Computed values

Within DFT (r2SCAN), a Ga vacancy with added H near the interface of amorphous HfO2 on amorphous InGaZnO4 (1.0 Å into the amorphous InGaZnO4 from interface 1) (remark: one site in one model; the defect moves or rebonds away from this site; not checked against measurements) is found to have a dissociation energy for release of a free H atom, defect charge q = -2 in both initial and final states of 4.82 eV.